Simulation summary

Task: estimate the DFT-r2SCAN result for TiV2Co9 (P4/mmm).
Answer: ρλ along the worst axis 16.4 ×10⁻¹⁶ Ω m² and transport spin polarisation -45 %

Q: What does DFT-r2SCAN give for CmPdCuSi2 (I-4m2)?
A: The ρλ along the worst axis is 19.0 ×10⁻¹⁶ Ω m².

Q: What does r2SCAN+rVV10 give for AgSb4 (P21/c)?
A: The ρλ along the worst axis is 37.3 ×10⁻¹⁶ Ω m².

Q: What does DFT-r2SCAN give for V4CSe5 (C2/m)?
A: The ρλ along the worst axis is 216 ×10⁻¹⁶ Ω m².

Q: What does DFT-r2SCAN give for Ni2SnAs (Pmmn)?
A: The ρλ along the worst axis is 11.1 ×10⁻¹⁶ Ω m².

Q: What does DFT-r2SCAN give for Pt6AuZn5 (Immm)?
A: The ρλ along the worst axis is 15.7 ×10⁻¹⁶ Ω m².

Task: estimate the DFT-r2SCAN result for YAgGa (P-6m2).
Answer: ρλ along the worst axis 29.4 ×10⁻¹⁶ Ω m²

Q: What does DFT-r2SCAN give for Ir2CrAl (P4/mmm)?
A: The ρλ along the worst axis is 18.5 ×10⁻¹⁶ Ω m².